Calculated properties

aqueous-phase attack of the HF2⁻ ion that cleaves the Si–N bond of SiH(OH)2-NHSiH3 (a cluster representing silicon nitride), explicit solvation by 3 further H2O, 1 mol dm⁻³ etchant, by an associative mechanism by r²SCAN-D4/SMD//B3LYP-D4 (remark: this method missed its lab check) -> G(reactant complex) − G(separated reactants) at 25 °C 7.4 kJ/mol, Gibbs free energy of the first transition state (Si-F bond formation) relative to the separated reactants at 25 °C 39.7 kJ/mol, G(first intermediate, adduct) − G(separated reactants) at 25 °C 26.3 kJ/mol, Gibbs free energy change from the isolated reactants to the second transition state (involving 2 H transfers) at 25 °C 39.3 kJ/mol, relative Gibbs energy of the adduct INT2 (25 °C, separated reactants as zero) -7.8 kJ/mol, ΔG of the product complex vs. separated reactants (25 °C) -34.4 kJ/mol
aqueous-phase attack of the HF2⁻ ion that cleaves the Si–N bond of Si(OH)3-NH2 (a cluster representing silicon nitride), explicit solvation by 3 further H2O, 1 mol dm⁻³ etchant, by an associative mechanism by DLPNO-CCSD(T)/CBS//B3LYP-D4 plus ωB97M-V/SMD solvation (remark: this method missed its lab check) -> G(reactant complex) − G(separated reactants) at 25 °C 15.3 kJ/mol, Gibbs free energy of the first transition state (Si-F bond formation) relative to the separated reactants at 25 °C 39.1 kJ/mol, ΔG(INT) vs. separated reactants (adduct, 25 °C) -37.4 kJ/mol, Gibbs energy at 25 °C of the second transition state, where the silicon–nitrogen bond breaks, referenced to infinitely separated reactants -23.8 kJ/mol, ΔG of the product complex vs. separated reactants (25 °C) -43.4 kJ/mol
reaction of the F⁻ anion with Si(OH)3–OSi(OH)3 (model compound for SiO2) that cleaves the Si–O linkage in water, no further explicit waters, etchant at 1 mol/L, associative path by DLPNO-CCSD(T)/CBS//B3LYP-D4 plus ωB97M-V/SMD solvation (remark: this method missed its lab check; with so few waters the separated reactants lie too high, so the etchant seems too reactive) -> G(reactant complex) − G(separated reactants) at 25 °C -66.6 kJ/mol, Gibbs free energy of the first transition state (Si-F bond formation) relative to the separated reactants at 25 °C -41.3 kJ/mol, ΔG(INT) vs. separated reactants (adduct, 25 °C) -67.7 kJ/mol, Gibbs energy at 25 °C of the second transition state, where the silicon–oxygen bond breaks, referenced to infinitely separated reactants -29.5 kJ/mol, ΔG of the product complex vs. separated reactants (25 °C) -42.0 kJ/mol
Si–Si bond cleavage by water in the presence of aqueous F⁻ in the Si model cluster Si(OH)3-SiH3, explicit solvation by 3 further H2O, 1 mol dm⁻³ etchant, by an associative mechanism by LC-ωPBE-D3(BJ)/SMD//B3LYP-D4 (remark: this method missed its lab check) -> G(reactant complex) − G(separated reactants) at 25 °C 11.3 kJ/mol, Gibbs free energy of the first transition state (Si-O bond formation) relative to the separated reactants at 25 °C 63.7 kJ/mol, G(first intermediate, adduct) − G(separated reactants) at 25 °C 61.6 kJ/mol, Gibbs free energy of TS2 (Si–Si cleavage and H transfer) relative to the separated reactants at 25 °C 89.8 kJ/mol, ΔG(IM2) relative to isolated reactants (bond cleaved, new group on central atom, T = 25 °C) 58.2 kJ/mol, free energy of the third transition state (3 hydrogen transfers) relative to the isolated reactants at 25 °C 54.1 kJ/mol
aqueous-phase Ge–Ge cleavage reaction of Ge(GeH3)(OH)2-GeH3 (a cluster model for Ge) with NH3, direct mechanism with no adduct intermediate, 3 additional explicit waters, etchant concentration 1 mol/L by r²SCAN-D4/SMD//B3LYP-D4 (remark: this method missed its lab check) -> G(reactant complex) − G(separated reactants) at 25 °C 14.0 kJ/mol, relative Gibbs free energy of TS1 (Ge-N bond making, Ge-Ge bond breaking, 25 °C, separated reactants = 0) 117.5 kJ/mol, relative Gibbs energy ΔG of the intermediate (bond cleaved, incoming group bound to the central atom, 25 °C, separated reactants as zero) 109.8 kJ/mol, free energy of the hydrogen-transfer transition state TS2 with respect to the isolated reactants at 25 °C 113.4 kJ/mol, ΔG of the product complex vs. separated reactants (25 °C) 22.5 kJ/mol
attack of aqueous HF that severs the Zn–O bond of Zn(OH)(H2O)2–OGa(OH)2(H2O) (a molecular model of indium, gallium, zinc or tin oxides such as IGZO or ITO), with 3 extra explicit water molecules and 1 M etchant, route where the new group first attaches to the metal by ωB97M-V/C-PCM//B3LYP-D4 (remark: this method missed its lab check; includes the metal's uptake of water; the metal may hold too few waters; forms with a further bridge, which can be much lower, were left out) -> G(reactant complex) − G(separated reactants) at 25 °C -24.4 kJ/mol, Gibbs free energy of the first transition state (Zn-F bond formation) relative to the separated reactants at 25 °C -11.4 kJ/mol, G_rel of the intermediate after coordination of a new non-water ligand to the metal and before bond cleavage (25 °C, reference: separated reactants) -36.1 kJ/mol, Gibbs energy at 25 °C of the second transition state, where the zinc–oxygen bond breaks, referenced to infinitely separated reactants -17.2 kJ/mol, ΔG of the product complex vs. separated reactants (25 °C) -25.5 kJ/mol
aqueous cleavage of the Si-O bond of Si(OH)2-O in the ring Si(OH)2O(Si(OH)2O)3 (a cluster model of SiO2) by HF with H3O⁺, with 3 extra water molecules treated explicitly, 1 mol L⁻¹ preassembled etchant, via an associative pathway by ωB97M-V/SMD//B3LYP-D4 (remark: this method missed its lab check) -> G(reactant complex) − G(separated reactants) at 25 °C 11.9 kJ/mol, G_rel of the Si–F bond-forming, H-transfer transition state TS1 (25 °C, zero at separated reactants) 43.4 kJ/mol, G(first intermediate, adduct) − G(separated reactants) at 25 °C 21.3 kJ/mol, relative Gibbs energy of the adduct INT2 (25 °C, separated reactants as zero) 30.3 kJ/mol, ΔG(TS3, H transfer) vs. separated reactants at 25 °C 45.3 kJ/mol, G(INT3, adduct) − G(separated reactants) at 25 °C 33.8 kJ/mol
the aqueous cleavage of the Si-Br bond of SiH(SiH3)2-Br (a cluster model of silicon after a halogen's etch) by water, 3 further explicit waters, in pure water, associative path by PBE0-D3(BJ)/SMD//B3LYP-D4 (remark: this method missed its lab check) -> G(reactant complex) − G(separated reactants) at 25 °C 20.6 kJ/mol, ΔG(INT) vs. separated reactants (adduct, 25 °C) 11.7 kJ/mol, Gibbs free energy ΔG at 25 °C of the second transition state, in which the Si–Br bond breaks and H is transferred, referenced to infinitely separated reactants 9.4 kJ/mol, ΔG of the product complex vs. separated reactants (25 °C) -9.9 kJ/mol
the aqueous cleavage of the Si-Si bond of Si(OSiH3)(SiH3)(OH)-SiH3 (a cluster model of silicon with oxygen) by HF, 3 further explicit waters, etchant at 1 mol/L, associative path by r²SCAN-D4/SMD//B3LYP-D4 (remark: this method missed its lab check) -> G(reactant complex) − G(separated reactants) at 25 °C 15.8 kJ/mol, ΔG(INT) vs. separated reactants (adduct, 25 °C) 45.7 kJ/mol, TS2 free energy relative to the sum of the isolated reactants (Si-Si breaking, transfer of 3 H, T = 25 °C) 71.9 kJ/mol, ΔG of the product complex vs. separated reactants (25 °C) -107.2 kJ/mol
aqueous cleavage of the B-O bond of [B(OH)F2-OSiH3]⁻ (a cluster model of borosilicate glass) by HF, with 3 extra water molecules treated explicitly, 1 mol L⁻¹ etchant, via a dissociative pathway by PBE0-D3(BJ)/SMD//B3LYP-D4 (remark: this method missed its lab check) -> G(reactant complex) − G(separated reactants) at 25 °C 12.1 kJ/mol, Gibbs energy of the first transition state relative to the separated reactants (B-O breaks and H transfer, 25 °C) 68.5 kJ/mol, G(intermediate) − G(separated reactants) at 25 °C (bond cleaved, no new bond in its place) 62.5 kJ/mol, ΔG of the product complex vs. separated reactants (25 °C) -0.7 kJ/mol
Si-N cleavage reaction in the SiN_x wet etch by aqueous H3PO4 (model cluster Si(OH)3-NHSiF3), explicit solvation by 3 further H2O, 1 mol dm⁻³ etchant, by an associative mechanism by ωB97M-V/C-PCM//B3LYP-D4 (remark: this method missed its lab check) -> G(reactant complex) − G(separated reactants) at 25 °C 12.4 kJ/mol, Gibbs free energy of the first transition state (Si-O bond formation) relative to the separated reactants at 25 °C 39.7 kJ/mol, G(first intermediate, adduct) − G(separated reactants) at 25 °C 29.3 kJ/mol, free energy of the hydrogen-transfer transition state TS2 with respect to the isolated reactants at 25 °C 55.0 kJ/mol, relative Gibbs energy of the adduct INT2 (25 °C, separated reactants as zero) 34.9 kJ/mol, ΔG(TS3, H transfer) vs. separated reactants at 25 °C 74.2 kJ/mol
NH3 attack on an Al(OH)2(H2O)-OAl(OH)2(H2O) cluster representing Al2O3 with Al–O bond rupture in aqueous medium, with 3 extra explicit water molecules and 1 M etchant, route where the new group first attaches to the metal by ωB97M-V/C-PCM//B3LYP-D4 (remark: this method missed its lab check; includes the metal's uptake of water; the metal may hold too few waters; forms with a further bridge, which can be much lower, were left out) -> G(reactant complex) − G(separated reactants) at 25 °C -46.5 kJ/mol, Gibbs free energy of the first transition state (Al-N bond formation) relative to the separated reactants at 25 °C -1.7 kJ/mol, G_rel of the intermediate after coordination of a new non-water ligand to the metal and before bond cleavage (25 °C, reference: separated reactants) -27.2 kJ/mol, Gibbs energy at 25 °C of the second transition state, where the aluminum–oxygen bond breaks, referenced to infinitely separated reactants 6.5 kJ/mol, ΔG of the product complex vs. separated reactants (25 °C) 2.4 kJ/mol
aqueous-phase HF2⁻ attack cleaving the Nb–N linkage of the NbO(OH)2-NHNbO(OH)2 cluster representing an oxidized niobium nitride surface, with 3 extra explicit water molecules and 1 M etchant, route where the new group first attaches to the metal by PBE0-D3(BJ)/SMD//B3LYP-D4 (remark: this method missed its lab check; includes the metal's uptake of water; the metal may hold too few waters; forms with a further bridge, which can be much lower, were left out) -> G(reactant complex) − G(separated reactants) at 25 °C -34.8 kJ/mol, Gibbs free energy of the first transition state (Nb-F bond formation) relative to the separated reactants at 25 °C -12.7 kJ/mol, ΔG for forming the first intermediate, with the bond unbroken and a new non-water ligand on the metal, from the separate reactants at 25 °C -80.3 kJ/mol, ΔG of TS2 vs. separated reactants (Nb–F formation, 25 °C) -63.5 kJ/mol, G(INT2) − G(separated reactants) at 25 °C (bond intact, new non-aqua ligand on the metal) -89.9 kJ/mol, ΔG of the product complex vs. separated reactants (25 °C) -125.8 kJ/mol
attack of HF2⁻(aq) that breaks the Hf–O bond of HfF3-OSi(OH)3 (a cluster representing hafnium silicate), with 3 extra explicit water molecules and 1 M etchant, route where the new group first attaches to the metal by ωB97M-V/SMD//B3LYP-D4 (remark: this method missed its lab check; includes the metal's uptake of water; the metal may hold too few waters; forms with a further bridge, which can be much lower, were left out) -> G(reactant complex) − G(separated reactants) at 25 °C -101.0 kJ/mol, Gibbs free energy of the first transition state (Hf-F bond formation) relative to the separated reactants at 25 °C -63.2 kJ/mol, ΔG for forming the first intermediate, with the bond unbroken and a new non-water ligand on the metal, from the separate reactants at 25 °C -118.0 kJ/mol, free energy of the hydrogen-transfer transition state TS2 with respect to the isolated reactants at 25 °C -106.8 kJ/mol, G(INT2) − G(separated reactants) at 25 °C (bond intact, new non-aqua ligand on the metal) -107.1 kJ/mol, free energy of the third transition state (Hf-O bond breaking) with respect to the isolated reactants at 25 °C -77.8 kJ/mol
aqueous-phase reaction of HF2⁻ with Si(OH)3-SiH2OH (Si cluster model) that breaks the Si-Si bond, explicit solvation by 3 further H2O, 1 mol dm⁻³ etchant, by an associative mechanism by LC-ωPBE-D3(BJ)/SMD//B3LYP-D4 (remark: this method missed its lab check) -> G(reactant complex) − G(separated reactants) at 25 °C 8.3 kJ/mol, G_rel of the Si–F bond-forming, H-transfer transition state TS1 (25 °C, zero at separated reactants) 42.0 kJ/mol, G(first intermediate, adduct) − G(separated reactants) at 25 °C 35.0 kJ/mol, ΔG_TS2 (Si-Si breaking, T = 25 °C, relative to the free reactants) 85.8 kJ/mol, ΔG(IM2) relative to isolated reactants (bond cleaved, new group on central atom, T = 25 °C) 58.6 kJ/mol, free energy of the third transition state (2 hydrogen transfers) relative to the isolated reactants at 25 °C 61.8 kJ/mol
Si–O bond-breaking reaction of the SiO2 model cluster Si(OH)3-OSiH3 with HF and H3PO4 in water, with 3 extra water molecules treated explicitly, 1 mol L⁻¹ preassembled etchant, via an associative pathway by LC-ωPBE-D3(BJ)/SMD//B3LYP-D4 (remark: this method missed its lab check) -> G(reactant complex) − G(separated reactants) at 25 °C 14.7 kJ/mol, Gibbs free energy of the first transition state (Si-F bond formation) relative to the separated reactants at 25 °C 52.8 kJ/mol, G(first intermediate, adduct) − G(separated reactants) at 25 °C 32.2 kJ/mol, relative Gibbs energy of the adduct INT2 (25 °C, separated reactants as zero) 44.0 kJ/mol, ΔG of the product complex vs. separated reactants (25 °C) 25.3 kJ/mol
the aqueous cleavage of the Al-O bond of Al(OH)2(H2O)-OSi(OH)3 (a cluster model of a silicate of Al) by OH⁻, 3 further explicit waters, etchant at 1 mol/L by PBE0-D3(BJ)/SMD//B3LYP-D4 (remark: this method missed its lab check; includes the metal's uptake of water; the metal may hold too few waters; forms with a further bridge, which can be much lower, were left out) -> G(reactant complex) − G(separated reactants) at 25 °C -74.5 kJ/mol, ΔG of the product complex vs. separated reactants (25 °C) -60.9 kJ/mol
the aqueous cleavage of the Ga-O bond of Ga(OH)2(H2O)-OGa(OH)2(H2O) (a cluster model of Ga2O3) by HCl, 3 further explicit waters, etchant at 1 mol/L, its parts already together, a path on which the metal first binds the new group by LC-ωPBE-D3(BJ)/SMD//B3LYP-D4 (remark: this method missed its lab check; includes the metal's uptake of water; the metal may hold too few waters; forms with a further bridge, which can be much lower, were left out) -> G(reactant complex) − G(separated reactants) at 25 °C -28.8 kJ/mol, Gibbs free energy of the first transition state (Ga-Cl bond formation) relative to the separated reactants at 25 °C -3.8 kJ/mol, G_rel of the intermediate after coordination of a new non-water ligand to the metal and before bond cleavage (25 °C, reference: separated reactants) -44.1 kJ/mol, Gibbs energy at 25 °C of the second transition state, where the gallium–oxygen bond breaks, referenced to infinitely separated reactants -13.9 kJ/mol, ΔG of the product complex vs. separated reactants (25 °C) -29.6 kJ/mol
the aqueous cleavage of the Si-O bond of Si(CH3)(OH)2-OSiH3 (a cluster model of a low-k organosilicate) by water (helped by H3PO4), 3 further explicit waters, etchant at 1 mol/L, associative path by ωB97M-V/SMD//B3LYP-D4 (remark: this method missed its lab check) -> G(reactant complex) − G(separated reactants) at 25 °C 16.7 kJ/mol, Gibbs free energy of the first transition state (Si-O bond formation) relative to the separated reactants at 25 °C 78.2 kJ/mol, ΔG(INT) vs. separated reactants (adduct, 25 °C) 77.4 kJ/mol, free energy at 25 °C of the transition state TS2 for Si–O cleavage with 2-fold H transfer relative to the reactants at infinite separation 94.3 kJ/mol, ΔG of the product complex vs. separated reactants (25 °C) 43.7 kJ/mol
aqueous-phase attack of the OH⁻ ion that cleaves the Si–N bond of Si(OH)2F-NHSiH3 (a cluster representing silicon nitride), explicit solvation by 3 further H2O, 1 mol dm⁻³ etchant, by an associative mechanism by r²SCAN-D4/SMD//B3LYP-D4 (remark: this method missed its lab check) -> G(reactant complex) − G(separated reactants) at 25 °C -25.1 kJ/mol, Gibbs energy change at 25 °C on going from the separated reactants to transition state 1 (Si-O formation accompanied by 2 H transfers) 24.7 kJ/mol, G(first intermediate, adduct) − G(separated reactants) at 25 °C -21.4 kJ/mol, free energy of the hydrogen-transfer transition state TS2 with respect to the isolated reactants at 25 °C 5.2 kJ/mol, relative Gibbs energy of the adduct INT2 (25 °C, separated reactants as zero) 2.9 kJ/mol, G(INT3, adduct) − G(separated reactants) at 25 °C -12.3 kJ/mol
aqueous cleavage of the Si-O bond of Si(OH)2-O in the ring Si(OH)2O(Si(OH)2O)2 (a cluster model of strained SiO2) by F⁻, explicit solvation by 3 further H2O, 1 mol dm⁻³ etchant, by an associative mechanism by PBE0-D3(BJ)/SMD//B3LYP-D4 (remark: this method missed its lab check) -> G(reactant complex) − G(separated reactants) at 25 °C -20.3 kJ/mol, Gibbs free energy of the first transition state (Si-F bond formation) relative to the separated reactants at 25 °C 30.7 kJ/mol, ΔG(INT) vs. separated reactants (adduct, 25 °C) 5.1 kJ/mol, Gibbs energy at 25 °C of the second transition state, where the silicon–oxygen bond breaks, referenced to infinitely separated reactants 39.4 kJ/mol, ΔG of the product complex vs. separated reactants (25 °C) 4.8 kJ/mol
the aqueous cleavage of the Si-O bond of Si(OH)3-OB(OH)2 (a cluster model of borosilicate glass) by water (helped by H3PO4), 3 further explicit waters, etchant at 1 mol/L, associative path by PBE0-D3(BJ)/SMD//B3LYP-D4 (remark: this method missed its lab check) -> G(reactant complex) − G(separated reactants) at 25 °C 15.2 kJ/mol, Gibbs free energy of the first transition state (Si-O bond formation) relative to the separated reactants at 25 °C 67.8 kJ/mol, G(first intermediate, adduct) − G(separated reactants) at 25 °C 54.5 kJ/mol, Gibbs free energy change from the isolated reactants to the second transition state (involving 2 H transfers) at 25 °C 62.9 kJ/mol, relative Gibbs energy of the adduct INT2 (25 °C, separated reactants as zero) 62.4 kJ/mol, ΔG(TS3, Si–O cleavage + H transfer) vs. separated reactants at 25 °C 61.0 kJ/mol
reaction of the F⁻ anion with Si(OH)3–OSiH3 (model compound for SiO2) that cleaves the Si–O linkage in water, 1 further explicit water, etchant at 1 mol/L, associative path by LC-ωPBE-D3(BJ)/SMD//B3LYP-D4 (remark: this method missed its lab check; with so few waters the separated reactants lie too high, so the etchant seems too reactive) -> G(reactant complex) − G(separated reactants) at 25 °C -13.5 kJ/mol, Gibbs free energy of the first transition state (Si-F bond formation) relative to the separated reactants at 25 °C 13.0 kJ/mol, ΔG(INT) vs. separated reactants (adduct, 25 °C) -9.9 kJ/mol, Gibbs energy at 25 °C of the second transition state, where the silicon–oxygen bond breaks, referenced to infinitely separated reactants 32.3 kJ/mol, ΔG of the product complex vs. separated reactants (25 °C) 8.6 kJ/mol
aqueous oxidation of the Si-Si bond of SiH-Si across the dimer of a nine-atom cage cut from Si(100) and capped with H (a cluster model of silicon) by peracetic acid, oxidation by a one-step mechanism, 1 mol dm⁻³ etchant, 3 explicit water molecules added by r²SCAN-D4/SMD//B3LYP-D4 (remark: this method missed its lab check) -> G(reactant complex) − G(separated reactants) at 25 °C 26.4 kJ/mol, Gibbs energy of the transition state relative to the separated reactants (2 Si-O bonds form, Si-Si breaks, O-O breaks and 4 H transfers, 25 °C) 72.2 kJ/mol, ΔG of the product complex vs. separated reactants (25 °C) -439.3 kJ/mol
aqueous cleavage of the Si-Si bond of Si(OH)3-SiH2BH3⁻ (a cluster model of boron-doped silicon) by F⁻, explicit solvation by 3 further H2O, 1 mol dm⁻³ etchant, by an associative mechanism by DLPNO-CCSD(T)/CBS//B3LYP-D4 plus ωB97M-V/SMD solvation (remark: this method missed its lab check; continuum solvation is poor at so high a charge) -> G(reactant complex) − G(separated reactants) at 25 °C 28.9 kJ/mol, Gibbs free energy of the first transition state (Si-F bond formation) relative to the separated reactants at 25 °C 66.4 kJ/mol, ΔG(INT) vs. separated reactants (adduct, 25 °C) 55.0 kJ/mol, Gibbs free energy of TS2 (Si–Si cleavage and H transfer) relative to the separated reactants at 25 °C 117.1 kJ/mol, ΔG of the product complex vs. separated reactants (25 °C) -78.8 kJ/mol
hydrolysis of the Ge–Sn bond in the GeSn cluster model Ge(OH)3-SnH3 by H2O in aqueous solution, in neat water with 3 additional explicit waters, associative route by LC-ωPBE-D3(BJ)/SMD//B3LYP-D4 (remark: this method missed its lab check) -> G(reactant complex) − G(separated reactants) at 25 °C 16.3 kJ/mol, G(first intermediate, adduct) − G(separated reactants) at 25 °C 96.2 kJ/mol, Gibbs energy at 25 °C of the second transition state, where the germanium–tin bond breaks, referenced to infinitely separated reactants 141.1 kJ/mol, ΔG(IM2) relative to isolated reactants (bond cleaved, new group on central atom, T = 25 °C) 140.5 kJ/mol, ΔG(TS3, H transfer) vs. separated reactants at 25 °C 140.1 kJ/mol, ΔG of the product complex vs. separated reactants (25 °C) 29.7 kJ/mol
aqueous oxidation of the Si-Si bond of Si(SiH3)F2-SiH3 (a cluster model of silicon) by peracetic acid with HF, 3 extra explicit H2O, preassociated etchant at 1 mol/L, multistep oxidation by ωB97M-V/SMD//B3LYP-D4 (remark: this method missed its lab check) -> G(reactant complex) − G(separated reactants) at 25 °C 19.0 kJ/mol, G_rel of the Si–O bond-forming, H-transfer transition state TS1 (25 °C, zero at separated reactants) 35.5 kJ/mol, ΔG(INT) vs. separated reactants (adduct, 25 °C) 35.0 kJ/mol, Gibbs free energy change from the separate reactants to transition state 2 (Si–O bond formation, Si–Si and O–O bond rupture, H transfer) at 25 °C 58.0 kJ/mol, ΔG of the product complex vs. separated reactants (25 °C) -542.4 kJ/mol
F⁻-induced Si–Si bond scission in the silicon model cluster Si(OH)3–SiH2OH in water, explicit solvation by 3 further H2O, 1 mol dm⁻³ etchant, by an associative mechanism by PBE0-D3(BJ)/SMD//B3LYP-D4 (remark: this method missed its lab check) -> G(reactant complex) − G(separated reactants) at 25 °C 1.3 kJ/mol, Gibbs free energy of the first transition state (Si-F bond formation) relative to the separated reactants at 25 °C 37.3 kJ/mol, G(first intermediate, adduct) − G(separated reactants) at 25 °C 25.0 kJ/mol, ΔG_TS2 (Si-Si breaking, T = 25 °C, relative to the free reactants) 61.7 kJ/mol, ΔG(IM2) relative to isolated reactants (bond cleaved, new group on central atom, T = 25 °C) 33.6 kJ/mol, ΔG(TS3, H transfer) vs. separated reactants at 25 °C 34.2 kJ/mol
the aqueous cleavage of the In-P bond of In(OH)2(H2O)-PH2 (a cluster model of InP) by OH⁻, 3 further explicit waters, etchant at 1 mol/L, hydrolysis by ωB97M-V/SMD//B3LYP-D4 (remark: this method missed its lab check; includes the metal's uptake of water; the metal may hold too few waters) -> G(reactant complex) − G(separated reactants) at 25 °C -37.0 kJ/mol, free energy of TS1 (forming In-O, breaking In-P) relative to isolated reactants at 25 °C 78.8 kJ/mol, Gibbs energy of the intermediate relative to the separated reactants (with the bond broken and no new group other than water on the metal, 25 °C) 61.4 kJ/mol, free energy of the hydrogen-transfer transition state TS2 with respect to the isolated reactants at 25 °C 64.9 kJ/mol, ΔG of the product complex vs. separated reactants (25 °C) -6.0 kJ/mol
hydrolysis of the Si–Ge bond in the SiGe cluster model SiH2(OH)-Ge(GeH3)3 by H2O in aqueous solution, adduct-free direct route in pure H₂O, 3 explicit waters in addition to the reactants by LC-ωPBE-D3(BJ)/SMD//B3LYP-D4 (remark: this method missed its lab check) -> G(reactant complex) − G(separated reactants) at 25 °C 16.3 kJ/mol, Gibbs free energy ΔG of transition state 1 (where Si–O forms, Si–Ge breaks and H is transferred) relative to the reactants at infinite separation at 25 °C 87.7 kJ/mol, relative Gibbs energy ΔG of the intermediate (bond cleaved, incoming group bound to the central atom, 25 °C, separated reactants as zero) 69.0 kJ/mol, free energy of the hydrogen-transfer transition state TS2 with respect to the isolated reactants at 25 °C 64.8 kJ/mol, ΔG of the product complex vs. separated reactants (25 °C) -56.2 kJ/mol
wet-etch step in which liquid water breaks the SiHF-Si bond on a Si(100)-like edge of the H-capped Si10 cage, in neat water with 3 additional explicit waters, associative route by ωB97M-V/SMD//B3LYP-D4 (remark: this method missed its lab check) -> G(reactant complex) − G(separated reactants) at 25 °C 22.6 kJ/mol, Gibbs energy change at 25 °C on going from the separated reactants to transition state 1 (Si-O formation accompanied by 2 H transfers) 65.0 kJ/mol, G(first intermediate, adduct) − G(separated reactants) at 25 °C 57.7 kJ/mol, ΔG_TS2 (Si-Si breaking, T = 25 °C, relative to the free reactants) 72.9 kJ/mol, ΔG(IM2) relative to isolated reactants (bond cleaved, new group on central atom, T = 25 °C) 64.6 kJ/mol, free energy of the third transition state (2 hydrogen transfers) relative to the isolated reactants at 25 °C 71.5 kJ/mol
aqueous-phase scission of the silicon–oxygen bond in Si(OSiH3)(OH)2-OSiH3 (a molecular model for SiO2) by the NH2O⁻ ion, explicit solvation by 3 further H2O, 1 mol dm⁻³ etchant, by an associative mechanism by ωB97M-V/SMD//B3LYP-D4 (remark: this method missed its lab check) -> G(reactant complex) − G(separated reactants) at 25 °C -29.3 kJ/mol, Gibbs free energy of the first transition state (Si-O bond formation) relative to the separated reactants at 25 °C 22.1 kJ/mol, ΔG(INT) vs. separated reactants (adduct, 25 °C) -7.5 kJ/mol, Gibbs energy at 25 °C of the second transition state, where the silicon–oxygen bond breaks, referenced to infinitely separated reactants 28.8 kJ/mol, ΔG of the product complex vs. separated reactants (25 °C) -10.6 kJ/mol